DFT results

## Ga7P2As5 in I-4m2, #119, neutral As-site vacancy (VAs) (site 2 of 3), 28-atom supercell, referenced to the pure elements
DFT (PBEsol) results
energy of formation: 2.77 eV

## Hf4SnC2Bi in P-6m2, #187, neutral O at an interstitial site (O_i), 32-atom supercell, referenced to the pure elements
MS-B86bl results
remark: doubtful: it includes the strain energy of another functional's geometry
energy of formation: -1.97 eV

## Sc4CSe3 in Cmmm, #65, neutral Sc-site vacancy (VSc) (13-fold site), 32-atom supercell, referenced to the pure elements
r²SCAN+SOC results
remark: doubtful: it includes the strain energy of another functional's geometry
energy of formation: 3.06 eV

## Sr6ZnBi2 in P31m, #157, neutral Sr-site vacancy (VSr) (4-fold site), 27-atom supercell, referenced to the pure elements
PET-OMat-S (machine-learned potential) results
energy of formation: 0.83 eV

## Cd4ZnTe5 in I-4, #82, neutral interstitial Zn (Zn_i), 30-atom supercell, referenced to the pure elements
DFT (PBEsol) results
energy of formation: 1.60 eV

## Mn3Pd12Sb in P4/mmm, #123, neutral Pd-site vacancy (VPd) (site 4 of 5), 32-atom supercell, referenced to the pure elements
PET-OMat-S (machine-learned potential) results
energy of formation: 1.44 eV

## I in C2, neutral I vacancy (site 1 of 4), 24-atom cell, from the pure elements
PBE0 results
remark: doubtful: it includes the strain energy of another functional's geometry
energy of formation: 1.25 eV

## Pt5NiAl9 in P3m1, #156, neutral Al-site vacancy (VAl) (site 8 of 9), 45-atom supercell, referenced to the pure elements
PET-OMat-S (machine-learned potential) results
energy of formation: 2.43 eV

## HfMn3Pt12 in P4/mmm, neutral Pt vacancy (site 3 of 5), 32-atom cell, from the pure elements
r²SCAN+rVV10 results
remark: doubtful: it includes the strain energy of another functional's geometry
energy of formation: 2.23 eV

## B3N2As in I-4m2, #119, neutral B-site vacancy (VB) (next to 4 N), 30-atom supercell, referenced to the pure elements
LAK results
remark: doubtful: it includes the strain energy of another functional's geometry
energy of formation: -0.36 eV

## Cs2BaThS4 in P2/m, #10, neutral Ba-site vacancy (VBa), 32-atom supercell, referenced to the pure elements
PET-OMat-S+D3(BJ) (machine-learned potential) results
energy of formation: 7.31 eV

## Pt4Cu3Al3 in P3m1, #156, neutral Pt-site vacancy (VPt) (next to 5 Al, 3 Cu and 3 Pt), 30-atom supercell, referenced to the pure elements
r²SCAN+SOC results
energy of formation: 2.33 eV